SnGeSi₄ in No. 44, (010) surface plane, 8.0 Å film with H-terminated surfaces by HSE06@PBE -> calculated smallest direct gap 1.518 eV